Calculated properties

ordered Sr₀.₇₅Ca₀.₂₅ [No. 221] | PET-OMAD-S (machine-learned potential) | polycrystalline shear modulus in the Voigt-Reuss-Hill approximation: 6.99 GPa | E_VRH: 17.77 GPa | ω_max(Γ) of the simulation cell: 124.4 cm⁻¹ | enthalpy of mixing ΔH_mix with respect to pure Fm-3m calcium and Fm-3m strontium: 8.792 meV/atom | Poisson's ratio (Voigt–Reuss–Hill average): 0.271
ordered Ge₀.₂₅Si₀.₇₅ [No. 42] | GGA-PBEsol | polycrystalline shear modulus in the Voigt-Reuss-Hill approximation: 43.48 GPa | E_VRH: 110.4 GPa | Poisson's ratio (Voigt–Reuss–Hill average): 0.269 | empirical Vickers hardness estimate: 6.565 GPa | longitudinal wave speed cL in a polycrystal: 6.789 km s⁻¹ | speed of sound (shear waves, polycrystal): 3.814 km s⁻¹